Simulation summary

Within HISS, a Ga dangling bond (backed by two As and one O) near the interface of Al2O3 on cation-terminated In0.5Ga0.5As(001) (0.5 Å into the In0.5Ga0.5As from interface 1, the upper cation-terminated (001) face of In0.5Ga0.5As against Al2O3, total charge +1, reaction: Ga-H + H on an anion → bare Ga + H2) (remark: one path at one site in one model; not checked against measurements) is found to have an initial state energy (EIS) with respect to the isolated neutral DB, gaseous H2 and a hole at the In0.5Ga0.5As valence band edge of -1.75 eV, an activated-complex energy relative to an isolated uncharged dangling bond, H2 in vacuum and a hole at the In0.5Ga0.5As valence-band top of -0.84 eV and an energy of the reaction end point, taking the isolated charge-neutral dangling bond plus H2(g) plus a hole at the In0.5Ga0.5As VBM as zero of -1.00 eV.